According to r2SCAN on r2SCAN+rVV10 geometries, an N atom (in C11H25HfN3; bonded to H, 2 C and Hf; donating an H bond to O) of reacted HfCp(NMe2)3 (turned into C11H25HfN3 (with H2 from the slab, on O)) on hydroxylated (010) surface of β-Ga$_2$O$_3$ with OH densities of 5.8 nm⁻² (terminal) and 5.8 nm⁻² (bridging) (coverage 0.73 per nm²) (remark: other products may be lower) has a N Bader charge (ground state) of -1.22 e, a Bader charge of N with the core hole (hole charge included) of -1.23 e and a change in adsorbate Bader electron population from the ground state to the core-hole state (overestimates electron transfer) of 0.11.
According to HSE06-D3(BJ) on r2SCAN+rVV10 geometries, a bilayer of GaSe-type GaInSe2 (Se-Ga-In-Se from the bottom) on SnSe2 sliding from AbC AccA to AbC BaaB stacking (sites lettered from the bottom, anions in capitals, strained to a common lattice) (remark: not checked against measurements) has a change in the electrostatic potential rise from the vacuum below to the vacuum above of -57.3 mV and a switchable vertical polarization in 2D (half the absolute difference in areal dipole density between the two states) of 0.254 pC/m.
At the r2SCAN ΔSCF on r2SCAN+rVV10 geometries level, a Si atom (in Cl3Si; bonded to 3 Cl, and to O of the surface) of the adsorbed product of the step Si2Cl6 → SiCl3* + SiCl3* (SiCl3 = trichlorosilyl) on Ru(0001)-(2×2) with 0.25 ML of O in hcp sites (coverage 0.99 per nm²) (remark: its lab check passed, but had no case like this; the product may have lower forms) shows a Si 2p3/2 core-level binding energy (CLBE, Fermi-level reference, aligned to one measured peak) of 102.44 eV.
According to optB88-vdW//rev-vdW-DF2, N$_2$H$_4$* dissociation to NH$_2$NH* + H* on F/Ir(211) with 12.8 F atoms/nm² (1.09 nm² cell) (remark: the same calculation in rev-vdW-DF2 missed its lab check on clean surfaces' barriers; the layer rearranges into a higher form than its reference, and a lower one may exist) has a reaction barrier measured from the adsorbed reactant of 1.80 eV.
According to r2SCAN, Sr$_{Hf}$–Si$_{Hf}$ in HfO$_2$ (space group Pca2$_1$) (charge -2, C1 symmetry, local vibrational mode: the 3rd highest of 3, mainly a stretch of O-Si) (remark: its lab check passed, but had no case like this; may lie within the host's longitudinal optical band) has a ν$_{harm}$ of 818 cm^-1 and a harmonic LVM frequency ω with ³⁰Si instead of ²⁸Si as the defect Si atom of 812 cm^-1.
According to r2SCAN+rVV10, AlMe2(OiPr) adsorbed on Ge(100)-(2×1), with one Cl on each dimer atom (coverage 0.78 per nm², intact) (remark: at best metastable, as a reacted form is lower in r2SCAN+rVV10) has a shortest nonbonded Al···Cl distance between adsorbate Al and surface Cl of 2.93 Å.
According to transition-state theory on PBEsol with r2SCAN+rVV10's prefactor, a single Co adatom on monolayer MoSe2 (remark: the same calculation in r2SCAN+rVV10 missed its lab check on barriers; assumes that the spin changes freely along the path) has a surface-diffusion hop rate per path, lowest-barrier direction, 25 °C of 3.4e-11 s⁻¹, a surface-diffusion hop rate per path, lowest-barrier direction, 100 °C of 2.3e-06 s⁻¹, a surface-diffusion hop rate per path, lowest-barrier direction, 250 °C of 0.73 s⁻¹ and a surface-diffusion hop rate per path, lowest-barrier direction, 400 °C of 820 s⁻¹.
At the PBE0-D3(BJ) on r2SCAN+rVV10 geometries level, the reaction Ge-S + H2 → Ge-H + H-S of one molecule with one Ge-S bond in GeS$_2$ (amorphous) (at one 2.14 Å bond picked for a low product, with the attacked Ge bonded to 3 S, and the leaving S to 2 Ge at an angle of 104° to the bond) (remark: a learned potential made the glass) shows a calculated Γ-point band gap of the cell before the molecule is introduced of 2.79 eV and a calculated E$_g$(Γ) of the cell in the reactant complex of 2.79 eV.